Computed values

GGA-PBEsol predicts that Sr4PbTe5 [I4/m] (remark: without LO-TO splitting) has a highest phonon wavenumber at q = 0 (without LO–TO splitting) of 130 cm^-1.

GGA-PBEsol gives In1 Ni2 Sn1 [P6$_3$/mmc, No. 194] (remark: without LO-TO splitting) a highest phonon wavenumber at q = 0 (without LO–TO splitting) of 224 cm^-1.

HSE gives In3AlP2 [Ibam] (remark: without LO-TO splitting) a highest phonon wavenumber at q = 0 (without LO–TO splitting) of 430 cm^-1.

GGA-PBEsol predicts that Ca2Rh3As [R-3m] (+1% biaxial strain in the (0001) plane, other dimensions held) (remark: without LO-TO splitting) has a highest phonon wavenumber at q = 0 (without LO–TO splitting) of 262 cm^-1.

HSEsol gives CrB-type MoB (ε$_{biax}$ = +3.6% in the (100) plane) (remark: without LO-TO splitting) a highest phonon wavenumber at q = 0 (without LO–TO splitting) of 628 cm^-1.

r²SCAN gives H2 K2 Te1 [C2/c, No. 15] (remark: without LO-TO splitting) a highest phonon wavenumber at q = 0 (without LO–TO splitting) of 4269 cm^-1.

GGA-PBEsol gives Cu3Au-type Pt$_3$Cd (remark: doubtful: differences from other cells or methods may come from unequal k-meshes, smearings or other settings; without LO-TO splitting) a highest phonon wavenumber at q = 0 (without LO–TO splitting) of 195 cm^-1.

GGA-PBEsol predicts that Ba1 Hf1 Li2 O4 [I-42m, No. 121] (in the unit cell of Li$_2$BaTiO$_4$) (remark: without LO-TO splitting) has a highest phonon wavenumber at q = 0 (without LO–TO splitting) of 694 cm^-1.

r²SCAN predicts that Al1 Cu1 Ir1 Pd1 [F-43m, No. 216] (ε_[110] = +1%, uniaxial) (remark: without LO-TO splitting) has a highest phonon wavenumber at q = 0 (without LO–TO splitting) of 300 cm^-1.

WC predicts that Al1 O6 Pb2 Ta1 [Fm-3m, No. 225] (remark: without LO-TO splitting) has a highest phonon wavenumber at q = 0 (without LO–TO splitting) of 822 cm^-1.

BEEF-vdW predicts that Ge3 Si3 Sn2 [Pm, No. 6] (ε_[001] = +2%, uniaxial) (remark: without LO-TO splitting) has a highest phonon wavenumber at q = 0 (without LO–TO splitting) of 367 cm^-1.

HSE predicts that Bi1 K3 Se4 [Cmmm, No. 65] (remark: without LO-TO splitting) has a highest phonon wavenumber at q = 0 (without LO–TO splitting) of 182 cm^-1.